SevenNet-0 (machine-learned potential) run on SrMgGa3 (space group I-4m2) finished: formation energy = -0.39 eV/atom
MS0 run on Ca2Zn2SiGe (space group P-6m2) finished: formation energy = -0.45 eV/atom